When Zn_5 on F-terminated TiN(111), F filling every site of the next N layer (lowest form found, unreacted with the surface) is calculated with RPBE (remark: the same calculation in r2SCAN+rVV10 missed its lab check; a larger cell may hold a lower, longer shape; an idealized termination), the energy per atom to break the cluster up completely into isolated adatoms on the surface is 0.09 eV, the energy required to detach a single atom from the cluster onto the bare surface as an isolated adatom is 0.09 eV, the E_form per atom (vs. bulk metal) is 0.62 eV, the average energy per atom needed to remove all atoms of the cluster from the surface to vacuum as free atoms is 0.12 eV and the binding energy relative to separate adsorbed clusters of 3 and 2 atoms (positive if bound) is 0.44 eV.
We ran r²SCAN+rVV10 on a gain peak (mostly the O-H stretch of hydrogen-bonded OH bonded to two Hf; the lower in wavenumber of 2 such) in the infrared difference spectrum (after less before, reacting groups only, field normal to the surface, 20 cm-1 line width) of the step O-H* + (O)2HfCl2* → (O)3HfCl* + HCl (earlier: HfCl4 binds at O-H and loses Cl as HCl, then the grafted group loses Cl as HCl to another O-H; one surface proton had also moved) on (001) facet of monoclinic HfO₂ hydroxylated to 7.6 bridging OH sites per nm² (1.1 nm² cell) (remark: such values missed their lab check in r2SCAN+rVV10; the product may have lower forms) and found that its harmonic wavenumber is 2902 cm^-1.
When substitutional In on the Ru site in amorphous Ru₃₇Ta₃₇N₂₆ (mean over sites) is calculated with DFT-r2SCAN (remark: not checked against measurements; a learned potential made the glass; only 1 site gave a value; sites were chosen for an easy hop of the host's atom), the energy gained on bringing a Ru vacancy from far away to a neighbouring site is -0.40 eV.
We ran RPBE//rev-vdW-DF2 on SiH₃SiH₂SiH₂ on Si-terminated tetragonal WSi₂(112) with 18.5 preadsorbed W atoms per nm² (1.24 nm² cell) (remark: the same calculation in rev-vdW-DF2 missed its lab check on clean surfaces; an adsorbate has partly split; an adsorbed state may be short-lived; the layer is metastable) and found that its formation energy relative to SiH₄(g) and H₂(g) is -4.60 eV and its ΔΔE_ads vs. clean surface (positive = weaker binding) is -4.37 eV.
When the reaction MoH2Cp2* → MoH2(cyclo[CCHCHCHCH])(Cp)* + H* on Mo(321) precovered with 10.8 H per nm² (1.67 nm² cell) is calculated with harmonic transition-state theory on optB88-vdW//rev-vdW-DF2 (remark: the same calculation in rev-vdW-DF2 missed its lab check on clean surfaces' barriers; an adsorbate's ring lies on the surface, and has nearly left its metal; may be too fast, as any rise to the separated fragments isn't counted), the log10 of the forward rate constant in s⁻¹ at 200 °C is 9.6, the log10 of the forward rate constant in s⁻¹ at 300 °C is 10.1 and the log10 of the forward rate constant in s⁻¹ at 400 °C is 10.5.
When the reaction SiHCl* → SiCl* + H* (decomposition of an adsorbed fragment; the group's H moves to a surface Si atom that is two bonds from its site) bridging the two atoms of one dimer (Si and Si) on otherwise clean Si₀.₅Ge₀.₅(001)-(2×1) coherently strained to Si (−2.0% strain) (2.36 nm² cell) is calculated with RPBE//r²SCAN+rVV10 (remark: r2SCAN+rVV10 missed its lab check on barriers; one random arrangement of the alloy), the forward reaction barrier, Ea,fwd is 1.14 eV and the barrier for the reverse reaction is 0.96 eV.
When gaseous Mo(acac)3 (name: tris(acetylacetonato)molybdenum) is calculated with ωB97M-V//ωB97X-D3(BJ), the energy change of the cation on relaxation from the neutral geometry is -0.68 eV.
When AlH₂Cl* → AlH₂* + Cl* on the Al-terminated NiAl(100) surface is calculated with rev-vdW-DF2 (remark: this method missed its lab check; an earlier saddle may be higher), the ETS − EIS, with the adsorbed reactant as initial state is 0.18 eV and the saddle-point energy with respect to the gaseous reactant is -2.48 eV.
When a Zn atom (bonded to 4 O; 3.61 Å from the defect) at interstitial H (charge -1; as H on metal; nearest metals Zn at 1.7 Å, Zn at 1.9 Å, Zn at 2.5 Å, Zn at 2.8 Å and Zn at 3.1 Å) in In-Ga-Zn oxide (amorphous, 2:1:3 metal atomic ratio) is calculated with DFT-r2SCAN (remark: not checked against measurements; a learned potential made the glass; usually not the lowest form at this charge; includes a lasting rearrangement of the glass; without the cell's charged background, about 0.2 eV higher per unit of positive charge; with the core hole its sign may differ), the Zn 1s BE shift (initial state only) vs. mean Zn BE of the defect-free film is -0.12 eV and the Zn 1s binding energy shift in the initial-state approximation, relative to the same atom without the defect is 0.18 eV.
We ran rev-vdW-DF2 on an ordered monolayer of the phosphonic acid C6H6F9O3P (R-PO(OH)2 → RPO3H* + ½ H2, R = 1H,1H,2H,2H-perfluorohexyl) on Al(111) (clean surface) (2.42 molecules per nm², 1 per cell) (remark: not checked against measurements) and found that its work function of the surface without the monolayer is 4.24 eV.
We ran r²SCAN ΔSCF on HSE06 geometries on an O atom (bonded to 3 Al at 1.74 to 1.79 Å; 2.9 Å from the defect's centre; 1.2 Å into the amorphous Al2O3 from the interface at the N face (000-1) of Al0.25Ga0.75N) at an N dangling bond (backed by three Al) with S in place of the N (charge 0; 0.7 Å into the Al0.25Ga0.75N from the interface at the N face (000-1) of Al0.25Ga0.75N) in a stack of Al2O3 on Al0.25Ga0.75N(0001) (remark: atoms' shifts narrowly missed their lab check; one small model of the interface; the glass has partly ordered) and found that its O 1s chemical shift from the average binding energy in the bulk-like region of the amorphous Al₂O₃ in the absence of the defect is 0.52 eV.
We ran rev-vdW-DF2 on Al(N(CH3)2)3 adsorbed on Al-terminated θ-CuAl2(001) precovered with 2.2 hfac per nm² (1.83 nm² cell, hfac: hexafluoroacetylacetonate) (remark: this method missed its lab check on clean surfaces; the surface itself rearranges; the layer rearranges into a higher form than its reference, and a lower one may exist; the layer has a lower arrangement that the search missed; the search may have missed a lower arrangement of the layer) and found that its adsorption energy E_ads (negative = bound) is -1.33 eV.
When O interstitial at the (112̄2) twin boundary in WC-type TaN (one solute atom per 0.84 nm²) is calculated with DFT-PBEsol (remark: not checked against measurements), the segregation energy at the most stable site, relative to an interstitial site in bulk TaN (negative = favourable) is -3.88 eV.
When an O atom (in C4FeO4; bonded to C; one of 4 alike) of the adsorbed product of the step Fe(CO)5 → Fe(CO)4* + CO on β-Si3N4(0001) with 6.0 NH2 and 6.0 NH per nm² (coverage 0.67 per nm²) is calculated with r²SCAN on r²SCAN+rVV10 geometries (remark: the product may have lower forms; less sure, as electrons probably drifted into a level that the hole pulls down), the q_Bader(O) with the core hole (hole charge included) is -0.71 e and the screening electrons gained by the adsorbate with the core hole (Bader count, which overstates charge transfer) is 0.17.
We ran DFT-r2SCAN on an O atom (bonded to 1 In and 2 Ga; 3.18 Å from the defect) at interstitial H (charge -1; as H on metal; nearest metals In at 1.8 Å, Ga at 1.9 Å, Ga at 2.6 Å, In at 2.7 Å and Ga at 3.2 Å) in In-Ga-O in the amorphous phase (In:Ga at. ratio 1:2) (remark: not checked against measurements; a learned potential made the glass; usually not the lowest form at this charge; without the cell's charged background, about 0.2 eV higher per unit of positive charge; with the core hole its sign may differ) and found that its O 1s BE shift (initial state only) vs. mean O BE of the defect-free film is -0.30 eV and its O 1s binding energy shift in the initial-state approximation, relative to the same atom without the defect is -0.07 eV.
We ran r²SCAN on r²SCAN+rVV10 geometries on the reaction Si-C + HCl → Si-Cl + H-C of one molecule with one Si-C bond in a-SiC:H with 42 at.% H (modeled as Si₄₀C₄₄H₆₀) (lowest found in a search over such bonds) (remark: the same calculation in r2SCAN+rVV10 missed its lab check on reaction energies; the glass is a bond-switching model) and found that its energy of reaction from the separated gas molecule and glass, negative when energetically favored is -1.33 eV.